First-principles data

Q: What does r²SCAN+rVV10 give for amorphous InZnGaOx (In:Zn:Ga = 77:16:7) (remark: a learned potential made the glass)?
A: The ρ is 6.664 g/cm^3, the elastic modulus is 103 GPa, the mean cation coordination number is 5.31, the average distance between bonded atoms is 2.123 angstrom and the E_form is -1.77 eV per atom.

Task: estimate the r²SCAN with HSE06's shift result for amorphous silicon aluminum boron strontium oxynitride (Al/(Si+Al+B+Sr) = 0.15, B/(Si+Al+B+Sr) = 0.14, Sr/(Si+Al+B+Sr) = 0.13, N/(N+O) = 0.36) (remark: a learned potential made the glass).
Answer: computed E_Tauc 5.35 eV and refractive index (633 nm) 1.713

Task: estimate the DFT-r2SCAN result for amorphous Hf62Si38 oxide (remark: a learned potential made the glass).
Answer: static dielectric constant 12.5

Task: estimate the DFT-r2SCAN result for amorphous Fe71P16Zr13 (remark: a learned potential made the glass).
Answer: ρ 7.071 g/cm^3, average number of nearest neighbors per atom 12.3, average distance between bonded atoms 2.661 angstrom and E_form -0.200 eV per atom

Task: estimate the r²SCAN+rVV10 result for amorphous B-N (30 at.% N, balance B, mass density 2.633 g cm⁻³) (remark: a learned potential made the glass).
Answer: average number of nearest neighbors per atom 4.31, average distance between bonded atoms 1.655 angstrom, E_form -0.381 eV per atom and scalar pressure -0.73 GPa

Task: estimate the DFT-HSE06 result for amorphous silicon aluminum yttrium oxynitride (Al/(Si+Al+Y) = 0.25, Y/(Si+Al+Y) = 0.07, N/(N+O) = 0.13) (remark: a learned potential made the glass).
Answer: computed band gap including tail states 4.94 eV

Task: estimate the r²SCAN with HSE06's shift result for amorphous Sn0.51Al0.31In0.18O1.75 (remark: a learned potential made the glass).
Answer: refractive index (633 nm) 1.977

Q: What does DFT-r2SCAN give for amorphous Sn0.68In0.32Ox (remark: a learned potential made the glass)?
A: The static dielectric constant is 15.8.

Task: estimate the r²SCAN+rVV10 result for amorphous Si65B20Mg15 oxynitride with 32% N (remark: a learned potential made the glass).
Answer: average distance between bonded atoms 1.694 angstrom and E_form -2.22 eV per atom

Q: What does r²SCAN with HSE06's shift give for amorphous Si19As15Se66 (remark: a learned potential made the glass; this method failed a lab check: Tauc gap, between like materials)?
A: The computed E_Tauc is 1.92 eV.

Task: estimate the DFT-r2SCAN result for amorphous silicon aluminum oxynitride (Al/(Si+Al) = 0.1, N/(N+O) = 0.33) (remark: a learned potential made the glass).
Answer: static dielectric constant 5.79

Task: estimate the DFT-r2SCAN result for amorphous Y71Si29 oxide (remark: a learned potential made the glass).
Answer: static dielectric constant 14.7